Within PET-OMat-S (machine-learned potential), hexagonal MoPt (space group P-6m2, No. 187) is found to have a lowest optical phonon at the zone centre (negative if imaginary) of 142.6 cm⁻¹.
Within GGA-PBE, tetragonal Hf5SiN8 (space group I-4, No. 82) is found to have a hole mass (harmonic mean over directions) of 1.266 m_e.
Within LDA, heazlewoodite-type trinickel diselenide (-1.5% biaxial strain parallel to (0001)) is found to have a calculated band gap of 0.00 eV.
Within r²SCAN, monoclinic RbKH4N2 (space group Pm, No. 6) ([100] axis strained uniaxially by -1.5%) is found to have an energy relative to the unstrained cell of 0.379 meV/atom and a uniaxial stress, positive in tension of -0.396 GPa.
trigonal Nb2MoCN2 (space group P3m1, No. 156) was studied in GGA-PBEsol, where its resistivity times mean free path, ρλ (along c) equals 57.12 10⁻¹⁶ Ω m².
tetragonal ScPb2SbO6 (space group I4/mmm, No. 139) was studied in GGA-PBEsol, where its lattice constant a equals 5.723 Å, its lattice constant c equals 8.092 Å, its density equals 8.485 g/cm³ and its mean distance to the nearest neighbour equals 2.165 Å.
rhombohedral La2PbZrO6 (space group R-3, No. 148) was studied in SevenNet-l3i5 (machine-learned potential), where its lowest optical phonon at the zone centre (negative if imaginary) equals 67.41 cm⁻¹.
Within PET-OMat-S (machine-learned potential), trigonal Cd2Mg2S3Te (space group P3m1, No. 156) is found to have an energy of formation of -0.92 eV/atom.